Computed values

W monomer on Cu(111) with a quarter of the first-layer atoms replaced by Sn by r²SCAN+rVV10 (remark: functionals disagree on its spin; the added element's arrangement is assumed) => distance to the nearest Cu atom (at the easiest hop's saddle) 2.34 Å, height above the clean surface's outermost atom (at the easiest hop's saddle) 1.31 Å, Bader charge (at the easiest hop's saddle) 0.26 e, magnitude of its Hirshfeld spin moment (at the easiest hop's saddle) 3.09 μB